Simulation summary

formula	symmetry	system	method	result
LiBiSeTe(1 0 0) slab	Pmn21, no. 31	8.9 Å film	HSE06@PBE	ionization potential 5.14 eV
FeCoB2	Pmc21	(010) surface, 7.8 Å film	PET-OMat-S (machine-learned potential)	surface energy 2.93 J/m²